[LAK + Landauer transport] S at the (114)[1-10] Σ9 STGB of fcc Cu, on Cu sites, solute coverage 3.69 atoms/nm² (remark: the same calculation in r2SCAN missed its lab check on pure metals' clean boundaries; a lower structure may exist; may not be converged): solute contribution to the specific grain boundary resistance = 0.36 fΩ m², AR = 0.483 fΩ m², mean probability of electron backscattering at the interface = 35.3 %, areal Landauer conductance = 0.7311 ×10¹⁵ S/m²
[r2SCAN+rVV10] a parallel bilayer of H-WTe2 on H-MoTe2 in AbA BcB stacking, sites lettered from the bottom, anions in capitals, strained to a common lattice (remark: not checked against measurements): interlayer spacing d (between the facing atomic planes) = 3.590 Å, electrostatic potential of the top vacuum region relative to the bottom one = -14.7 mV, ω_shear (rigid layers) = 13.3 1/cm, ω_LBM (rigid layers) = 22.0 1/cm, transferred electron density Δn (bottom layer → top layer) = 0.43 ×10¹² cm⁻²
[r2SCAN with HSE06 band edges] hexagonal La2O3 in P-3m1, substitutional Rh impurity at the La site (remark: less sure for a partly filled d or f shell; r2SCAN misplaces the host's 4f levels; the carriers may be the host's own; a charge may not be stable; the host's gap may be too narrow): (+5/+3) level relative to the valence band maximum = 0.64 eV, (+5/+3) level's depth below the conduction band minimum = 4.64 eV
[PBEsol on r2SCAN geometries] additional cobalt atom in the amorphous CaMgSi2O6 matrix, cell average, taking the minimum-energy configuration from each cell (remark: not checked against measurements; a learned potential made the glass; this method may prefer other sites): (+1/0) level relative to the valence band maximum = 2.74 eV
[DFT (PBEsol)] Rh_6 cluster adsorbed on Pt(111), lowest-energy structure found, unreacted with the surface (remark: the same calculation in r2SCAN+rVV10 missed its lab check; its magnetic state differs between methods): per-atom dissociation energy of the supported cluster into isolated adatoms = 0.85 eV, ΔE for detaching one adatom to infinite separation on the surface = 1.33 eV, energy per atom relative to the bulk metal = 1.02 eV, cluster binding energy per atom with respect to atoms in vacuum (> 0 if bound) = 5.65 eV, dissociation energy into adsorbed 4-atom and 2-atom clusters = 1.77 eV, dissociation energy into adsorbed 3-atom and 3-atom clusters = 1.75 eV
[binary-encounter-Bethe (BEB) theory on Hartree-Fock orbitals with an ωB97M-V threshold] gaseous NbF5(AsH3), name: (arsine)pentafluoroniobium (remark: not checked against measurements; Hartree-Fock's electronic state may differ from DFT's): electron-impact total ionization cross section (TICS) at 12 eV = 0.0481 Å², electron-impact total ionization cross section (TICS) at 15 eV = 0.378 Å², electron-impact total ionization cross section (TICS) at 20 eV = 1.86 Å², electron-impact total ionization cross section (TICS) at 30 eV = 5.74 Å², electron-impact total ionization cross section (TICS) at 50 eV = 9.65 Å², electron-impact total ionization cross section (TICS) at 70 eV = 11.2 Å²
[HSE06-D3(BJ)//r2SCAN+rVV10] Si0.5Ge0.5(100)-2×1 surface with one chlorine atom bonded to each end of every dimer, reaction Cl* + SiH2Cl2 → H* + SiHCl3, 1.22 nm² periodic slab model (remark: r2SCAN+rVV10 missed its lab check on barriers; one random arrangement of the alloy): energy barrier with respect to the adsorbed state = 1.33 eV, transition-state energy referenced to the reactants at infinite separation = 1.02 eV
[detailed balance with unit sticking on r2SCAN+rVV10//rev-vdW-DF2] CH3NH2 on Ni-terminated δ-Ni2Si(100), axes b < a < c (remark: the same calculation in rev-vdW-DF2 missed its lab check on binding energies): log10(k_des/s⁻¹) at 200 °C = 0.5, log10(k_des/s⁻¹) at 300 °C = 3.2, log10(k_des/s⁻¹) at 400 °C = 5.1
[RPBE//r2SCAN+rVV10] bare W(110) surface, reaction C6H13S* → C6H13* + S* at a full inhibitor layer of hexanethiol (bound by HexSH → C6H13S* + ½ H2; 6.1 per nm²), 1.48 nm² periodic slab model (remark: r2SCAN+rVV10 missed its lab check on layers' densities and losses; the reference surface relaxed to a lower form): kinetic barrier = 0.61 eV
[rev-vdW-DF2] fluorine adatom on SiF-precovered ruthenium (0001) (7.9 × 10¹⁴ SiF per cm²), periodic surface cell of 1.02 square nanometres (remark: the layer has a lower arrangement that the search missed; the search may have missed a lower arrangement of the layer): smallest bond length between F of the adsorbate and Ru of the surface = 2.02 Å
[DFT-LDA] polar orthorhombic (Pca21) HfO2 with Tb on 12.5% of the cation sites and compensating vacancies on 3.12% of the O sites, no applied stress, one SQS realization with cell contents Hf28Tb4O62: tr(ε^S)/3 (static, relative) = 22.6, low-frequency dielectric constant along [100], the long axis, at constant strain = 19.8, κ along b (static, fixed strain) = 23.1, static k value along the polar c axis at fixed strain = 25.0
[DFT (PBEsol)] Al interstitial migrating along the Σ3 (111)[1-10] symmetric tilt boundary of a bicrystal of CsCl-type RhAl (remark: not checked against measurements): [1-10] migration barrier = 1.11 eV, [11-2] migration barrier = 1.11 eV, minimum migration barrier over directions, relative to the bulk value = 0.92 eV, migration barrier in the easiest direction minus the bulk's, plus the segregation energy = -5.78 eV
[DD-r2SCAN] beta-Si3N4, pair made of a N monovacancy and antisite Si on the N sublattice, at N sites with 3 Si neighbors (average 1.73 Å) and 3 Si neighbors (average 1.74 Å), spin moment 1 μB in the +1 charge state and 0 μB in the 0 charge state, with the 0 charge state in a metastable structure (remark: such barriers missed their lab check, and real ones can be far lower): Eb (Marcus), hole capture, q = 0 = 0.68 eV
[r2SCAN ΔSCF on r2SCAN+rVV10 geometries] α-cristobalite SiO2(101) with 4.9 single silanols per nm², C atom (in C3H7ClSi; bonded to 3 H and C) of the adsorbed product of the step O-Si(nPr)Cl2* + H → O-Si(nPr)Cl* + HCl (earlier: Si(nPr)Cl3 binds at O-H and loses Cl as HCl), coverage 0.61 per nm² (remark: its lab check passed, but had no case like this; the product may have lower forms): C 1s binding energy (referenced to the vacuum level of the adsorbate-free surface, calibrated to one measured line) = 290.12 eV
[harmonic transition-state theory on r2SCAN+rVV10//rev-vdW-DF2] the reaction NH3* → NH2* + H* on Mo(110) precovered with 6.2 Br per nm², 1.12 nm² cell (remark: the same calculation in rev-vdW-DF2 missed its lab check on clean surfaces' barriers): log10 of the forward rate coefficient in s⁻¹ at 200 °C = 3.2, log10 of the forward rate coefficient in s⁻¹ at 300 °C = 4.8, log10 of the forward rate coefficient in s⁻¹ at 400 °C = 6.0, log10 kb (s⁻¹ per site, unit coverages) at 300 °C = -1.4
[LAK on r2SCAN geometries] amorphous In-Ga-Zn oxide (In:Ga:Zn = 3:1:2), Zn atom (bonded to 4 O; 3.64 Å from the defect) at an O vacancy holding two H (charge 0; as two H on metals; the missing O was bonded to 4 In; nearest metals In at 1.9 Å, In at 2.2 Å, In at 2.4 Å, In at 2.4 Å and Ga at 3.4 Å) (remark: such values missed their lab check; a learned potential made the glass): ⁶⁷Zn quadrupolar coupling constant C_Q = 26.2 MHz
[r2SCAN+rVV10] clean (10-10) surface of AlN, surface N atom (bonded to 3 Al, and to Al of the adsorbate; 0.2 Å above the adsorbate-free surface's top heavy atom; one of 2 alike) beside reacted AlMe2Cl (split into CH3AlCl (on Al and N) and CH3 (on Al)), at a coverage of 1.08/nm² (remark: other products may be lower): minimum N–Al bond length = 1.88 Å, length of the longest nitrogen–aluminum bond = 1.97 Å, nitrogen–aluminum bond distance to the adsorbate = 1.96 Å
[transition-state theory with Eckart tunneling on ωB97M-V//ωB97X-D3(BJ)] protonolysis reaction ScCl3(g) + HCOOH(g) → Sc(HCOO)Cl2(g) + HCl(g) (remark: this method missed its lab check on rates; in ωB97M-V at 300 °C it's limited by collisions, so only an upper bound; overstated, as the saddle lies below the reactants): log10(k∞/cm³ molecule⁻¹ s⁻¹) at 100 °C = -9.4, log10(k∞/cm³ molecule⁻¹ s⁻¹) at 200 °C = -9.4, log10(k∞/cm³ molecule⁻¹ s⁻¹) at 300 °C = -9.4, log10(k∞/cm³ molecule⁻¹ s⁻¹) at 400 °C = -9.5
[r2SCAN-D4//ωB97X-D3(BJ)] gaseous MgI2, name: magnesium diiodide (remark: this method's mean absolute error is over its lab check's limit): vertical ionisation energy (VIE) = 9.12 eV
[PBE0-D3(BJ) on r2SCAN+rVV10 geometries] HfSiO4 (amorphous), reaction Si-O + H2 → Si-H + H-O of one molecule with one Si-O bond, one scissile bond (1.59 Å, chosen for a low TS), attacked Si center bound to 4 O, leaving-group O to 1 Si and 1 Hf at 103° to the scissile bond (remark: not checked against measurements; a learned potential made the glass; the search is unsure in glasses with a metal): energy of the molecular precursor state relative to the gas-phase molecule plus the empty glass = 0.00 eV
[dielectric-dependent range-separated hybrid r2SCAN] Pb on W's site in free-standing monolayer 2H-WS2 (remark: the same atoms are lower as another defect; such values missed their lab check): (+1/0) level relative to the valence band maximum = 0.65 eV, donor ionization energy (+1/0) = 2.28 eV, CTL (+1/0) w.r.t. vacuum = -5.78 eV, acceptor ionization energy (0/-1) = 1.56 eV, (0/-1) level's depth below the conduction band minimum = 1.37 eV, CTL (0/-1) w.r.t. vacuum = -4.88 eV
[optB86b-vdW on r2SCAN geometries] ZrN in Fm-3m, Ni migration by the interstitial mechanism (remark: not checked against measurements): barrier to long-range 3D migration = 0.50 eV, E_sol of Ni at the highest saddle point (μ_Ni = E_bulk) = 6.26 eV
[binary-encounter-Bethe (BEB) theory on Hartree-Fock orbitals with an ωB97M-V threshold] gaseous TaCl4(OSiMe3), name: tetrachloro(trimethylsiloxo)tantalum (remark: not checked against measurements; Hartree-Fock's electronic state may differ from DFT's): σ_max (total electron-impact ionization) = 27.6 Å², electron energy E_max at peak ionization cross section = 75 eV
[PBE0-D3(BJ)] gaseous SeMe(CF3): shortest center-to-ligand Se-C distance = 1.941 Å, longest Se–C coordination distance at the Se center = 1.949 Å, q(Se) of the central atom, IAO = 0.16 e, atoms-in-molecules (AIM) charge of the central Se atom = 0.28 e